First-principles data

Task: estimate the r2SCAN+rVV10 result for rhombohedral AsCdPSn (R3m) (at 600 kelvin) (remark: metallic, and in good metals electrons carry most of the heat; the lattice part leaves out scattering by electrons, so may be too high).
Answer: phonon thermal conductivity (κ_ph) 4.1 W/(m·K), phonon thermal conductivity of the isotopically pure crystal 4.1 W/(m·K), lattice thermal conductivity at a crystallite size of 100 nm 2.4 W/(m·K), lattice thermal diffusivity α_L 2.7 mm²/s, constant-volume heat capacity 1.52 MJ/(m³ K) and heat-capacity-weighted anharmonic phonon linewidth as a percentage of frequency 3.1

Q: What does r2SCAN meta-GGA give for tetragonal GdSF (gadolinium fluorosulfide) (P4/nmm) (at 300 kelvin)?
A: The κ_lat (a axis) is 5.5 W/(m·K), the lattice thermal conductivity along the b axis is 5.5 W/(m·K) and the phonon thermal conductivity parallel to c is 4.3 W/(m·K).

Task: estimate the r2SCAN+U result for Mn3TiO8 (P63mc) (at 600 K).
Answer: κ_lat (a axis) 11 W/(m·K), lattice thermal conductivity along the b axis 11 W/(m·K) and phonon thermal conductivity parallel to c 6.7 W/(m·K)

Q: What does r2SCAN+rVV10 give for tetragonal BiCa2 (I4/mmm) (at 300 kelvin)?
A: The phonon thermal conductivity (κ_ph) is 2.9 W/(m·K), the phonon thermal conductivity of the isotopically pure crystal is 3.0 W/(m·K), the lattice thermal conductivity at a crystallite size of 100 nm is 1.9 W/(m·K), the lattice thermal diffusivity α_L is 2.4 mm²/s, the constant-volume heat capacity is 1.23 MJ/(m³ K) and the heat-capacity-weighted anharmonic phonon linewidth as a percentage of frequency is 2.2.

Task: estimate the r2SCAN+rVV10 result for monoclinic SnHPO3 (tin(II) phosphite) (Cc) (at 300 kelvin).
Answer: phonon thermal conductivity (κ_ph) 1.7 W/(m·K), phonon thermal conductivity of the isotopically pure crystal 1.7 W/(m·K), lattice thermal conductivity at a crystallite size of 100 nm 1.3 W/(m·K), lattice thermal diffusivity α_L 0.94 mm²/s, constant-volume heat capacity 1.84 MJ/(m³ K) and heat-capacity-weighted anharmonic phonon linewidth as a percentage of frequency 3.5

Q: What does r2SCAN meta-GGA give for orthorhombic BeMgO2 (Pna2_1) (at 300 kelvin)?
A: The phonon thermal conductivity (κ_ph) is 24 W/(m·K), the phonon thermal conductivity of the isotopically pure crystal is 24 W/(m·K), the lattice thermal conductivity at a crystallite size of 100 nm is 14 W/(m·K), the lattice thermal diffusivity α_L is 8.2 mm²/s, the constant-volume heat capacity is 2.88 MJ/(m³ K) and the heat-capacity-weighted anharmonic phonon linewidth as a percentage of frequency is 0.81.

Task: estimate the r2SCAN meta-GGA result for SrCuP2O7 (P21/c) (at 600 K).
Answer: κ_lat (a axis) 1.2 W/(m·K), lattice thermal conductivity along the b axis 1.8 W/(m·K) and phonon thermal conductivity parallel to c 1.6 W/(m·K)

Q: What does r2SCAN+rVV10 give for orthorhombic AuBiO3 (Pnma) (at 600 kelvin)?
A: The κ_lat (a axis) is 1.2 W/(m·K), the lattice thermal conductivity along the b axis is 4.7 W/(m·K) and the phonon thermal conductivity parallel to c is 3.6 W/(m·K).